## MoS₅SeTa₂ (space group Cm, No. 8), sheared by +1.5% between the [100] and [010] axes
rVV10 results
calculated Eg: 0.00 eV

## F₆MoNi (space group R3̄, No. 148), uniaxial strain ∥ [0001]: -1.2%
HSE06 results
calculated Eg: 2.31 eV

## SrNiO3 (space group P63mc), -2.25% biaxial strain in the (11-20) plane, other dimensions held
SCAN0 results
calculated Eg (direct): 4.196 eV

## ordered In₀.₈₇₅Al₀.₁₂₅As₀.₂₅Sb₀.₇₅ (space group Pm, No. 6)
HSE06 results
calculated Eg: 0.22 eV